Simulation summary

We ran r2SCAN on Sr4Al2InPbBi8 [Pmm2] and found that its Pb–neighbour distance averaged over the 12 closest atoms is 3.570 Å.